Computed values

Task: estimate the PBEsol result for Mn2Fe2CoNi (P4mm, #99) (1/1 SL) (remark: doubtful).
Answer: electronic density of states near the Fermi level (within about 0.4 eV) 1.286 states/eV per atom and largest single-site spin moment (m_max) 2.782 μB

Q: What does PBEsol give for CoRhNi2Cu2 (Pmm2, #25) (2/2 SL)?
A: The electronic density of states near the Fermi level (within about 0.4 eV) is 1.230 states/eV per atom, the spin polarization around the Fermi energy is -48.15 % and the largest single-site spin moment (m_max) is 1.698 μB.

Task: estimate the r2SCAN result for Hf2ZrCBN (Pm, #6) (1/1 SL).
Answer: electronic density of states near the Fermi level (within about 0.4 eV) 0.158 states/eV per atom

Task: estimate the PBE result for HfVCN (P4/mmm, #123) (remark: doubtful).
Answer: electronic density of states near the Fermi level (within about 0.4 eV) 0.630 states/eV per atom